With HSE06 hybrid DFT, we obtain for the (11-20) surface of Cs2NaFeH6 (space group P-3m1) (9.2 Å thick film) an electron affinity of 1.60 eV.
Calculations on the (110) surface of V3GaC (space group Cmcm) (5.7 Å thick film) with HSE12 yield a density of states within about 0.2 eV of the Fermi level of 0.489 states/eV per atom.
With PET-MAD-S 1.6 (machine-learned potential), we obtain for Au8Cu7Mo (space group I4/mmm) (intermediate defect pair) an interaction energy of the pair (negative for attraction) of -1.293 eV.
Calculations on PtCo2Cu3 (space group Pm) with DFT (PBEsol) yield a magnetic moment of 0.54 μB/atom.
With r2SCAN meta-GGA, we obtain for a phosphorus dopant on a selenium site (PSe) in Zn7S4Se3 (space group R3) (substituted fraction x = 1/6) a calculated widest gap near the Fermi level of 2.240 eV and a calculated gap between filled and empty levels of 0.000 eV.
Calculations on ZrHfS3Te (space group Cm) with HSE06+D3(BJ) (remark: doubtful: it includes the strain energy of another functional's geometry) yield a formation energy of -1.61 eV/atom.
Calculations on the (10-10) surface of CaY2Cu6 (space group P6/mmm) (6.3 Å thick film) with HSE06 hybrid DFT (remark: doubtful) yield a work function of 3.62 eV.
Calculations on WMoRuNi (space group Pmm2) with r2SCAN meta-GGA yield a lattice constant a of 2.749 Å, a lattice constant b of 4.320 Å and a lattice constant c of 4.677 Å.
Calculations on Zr2Ta4Mo2SiGe3 (space group C2) with MS-PBEl yield a density of states within about 0.4 eV of the Fermi level of 0.678 states/eV per atom.
With LAK, we obtain for Al substituting for Zn in Mg2ZnO3 (space group P-3m1) (1 in 4) (remark: doubtful: it includes the strain energy of another functional's geometry) a substitution energy of 0.13 eV.
Calculations on Hf2Pt3S7Se3 (space group Cm) with r2SCAN+rVV10 yield a calculated smallest direct gap of 0.901 eV.
Calculations on Co2Ge (space group Pnma) with SOGGA yield a density of states within about 0.4 eV of the Fermi level of 1.096 states/eV per atom, a spin polarisation near the Fermi level of -25.34 % and a largest spin moment on one atom of 0.699 μB.
Calculations on a gallium dopant on a silicon site (GaSi) (site 8 of 8) in Hf3W2Ti3Si8 (space group Pm) (substituted fraction x = 1/16) with r2SCAN meta-GGA (remark: doubtful: the cells may differ in a second way, such as a distortion that only some of them made, so their differences needn't come from the stated change) yield a density of states within about 0.4 eV of the Fermi level of 0.433 states/eV per atom.
With r2SCAN+SOC, we obtain for a neutral vacant nitrogen site (VN) (site 4 of 4) in NbW3Al2N6 (space group P1) (supercell size: 36 atoms) a density of states within about 0.4 eV of the Fermi level of 0.279 states/eV per atom.
With HSE06 hybrid DFT, we obtain for an aluminum dopant on an iridium site (Al_Ir) in L10 VIr (space group P4/mmm) (substituted fraction x = 1/16) (remark: doubtful: the cells may differ in a second way, such as a distortion that only some of them made, so their differences needn't come from the stated change) a density of states within about 0.4 eV of the Fermi level of 0.553 states/eV per atom.
Calculations on a niobium dopant on a lead site (NbPb) in PbO2 (space group Pnma) (substituted fraction x = 1/8) with DFT (PBEsol) yield a density of states within about 0.4 eV of the Fermi level of 0.100 states/eV per atom.